PdSO3 (space group P21/m); hybrid DFT (HSE06); computed band gap: 2.4 eV
Ca₄Al₂Si₂O₁₁ (space group C2); DD-r2SCANH; computed band gap: 8.3 eV
γ-GeTe; HSE06+D3; computed band gap: 0.4 eV; vs experiment: GeTe (R3m): optical gap = 0.8 eV (crystalline, approximate absorption edge, probably Burstein-shifted above the true gap)
Ta₅Re (space group P4/mmm); r2SCAN+rVV10; computed band gap: 0.0 eV
RbSr₂₃Zr₄O₃₂ (space group Cmmm); r2SCAN0; computed band gap: 1.1 eV
Y₈Sc₁₈GaN₂₇ (space group P3m1); hybrid DFT (HSE06); computed band gap: 1.1 eV
zircon-type ScAsO₄ (space group I4₁/amd); hybrid DFT (HSE06); computed band gap: 6.1 eV
CuAl₁₅Sn₈O₃₂ (space group P1); hybrid DFT (HSE06); computed band gap: 1.4 eV
YZr₄N₆ (space group Cmcm); r2SCAN+rVV10; computed band gap: 0.0 eV
Sr₃ZrSn₁₂O₁₆ (space group P1); hybrid DFT (HSE06); computed band gap: 0.5 eV
chalcopyrite BeSnAs2 (space group I-42d); DD-RSH-CAM with spin-orbit coupling; computed band gap: 1.2 eV
chalcopyrite AgGaSe2 (space group I-42d); DFT (r2SCAN); computed band gap: 0.8 eV; vs experiment: band gap = 1.83 eV (chalcopyrite, 300 K)